First-principles data

| Formula | Symmetry | System | experiment | Method | Remark | Result |
|---|---|---|---|---|---|---|
| tetragonal barium niobium rhodium arsenide BaNbRhAs2(100) surface | I-4m2 | 12.2 Å thin film | - | WC | doubtful: it includes the strain energy of another functional's geometry | E_surf 1.31 J/m2 |
| Hf2TaS3Se3 | - | vanadium replacing tantalum in a sheet, 25% V substitution | - | DFT-r2SCAN | - | workfunction 5.15 eV |
| rhombohedral iron(III) oxide (Fe2O3) | R-3c | - | saturation moment per atom = 0.002 μB (α (hematite), in a saturating field, along perpendicular to [111], weak ferromagnetic moment of canted antiferromagnet) | BEEF-vdW | doubtful: the run may have ended in a false, metastable or unconverged electronic or spin state | net spin moment 0.40 μ_B/atom |
| orthorhombic calcium selenate (CaSeO4) | Cmce | sulfur replacing oxygen (site 1 of 3), sublattice concentration 1/16 | - | optB88-vdW | doubtful: it includes the strain energy of another functional's geometry | ΔE_sub 2.36 eV |
| orthorhombic intermetallic Ba2ZnBi2 | Cmc21 | - | - | PET-OMat-S (machine-learned potential) | - | ΔHf -0.69 eV atom⁻¹ |
| tetragonal VW2GeSi5 | I4mm | tantalum replacing vanadium, sublattice concentration 1/4 | - | optB86b-vdW | - | DOS within ~0.4 eV of EF 0.249 states/eV per atom |
| WZ gallium arsenide | - | bismuth replacing gallium, sublattice concentration 1/18 | undoped GaAs (F-43m): band gap = 1.42 eV (300 K) | DD-r2SCANH | - | computed largest spacing between adjacent energy levels near the Fermi level 0.510 eV; computed gap between the highest occupied and lowest unoccupied levels 0.510 eV |
| CaTi2O4-type magnesium aluminate | - | iridium replacing aluminum, sublattice concentration 1/12 | - | DFT-HSE06 | - | computed largest spacing between adjacent energy levels near the Fermi level 4.834 eV; computed gap between the highest occupied and lowest unoccupied levels 4.834 eV |
| orthorhombic lanthanum copper nickel germanide LaCuNiGe2 | Cmme | - | - | DFT-r2SCAN | - | DOS within ~0.4 eV of EF 0.414 states/eV per atom |
| tetragonal ThNAt | P4/nmm | neutral nitrogen-site vacancy, 24-atom supercell | - | rVV10 | - | total spin moment per cell 1 μ_B; largest local magnetic moment (spin contribution) 0.070 μ_B |
| rhombohedral intermetallic Co2AgSn4(10-11) surface | R-3m | 7.1 Å thin film | - | DFT (LDA) | - | workfunction 4.42 eV |
| InSiTe3 | - | germanium replacing indium in a sheet, sublattice concentration 1/6 | - | sX-LDA | doubtful: the run may have ended in a false, metastable or unconverged electronic or spin state | computed largest spacing between adjacent energy levels near the Fermi level 0.387 eV; total spin moment per cell 1 μ_B; largest local magnetic moment (spin contribution) 0.101 μ_B |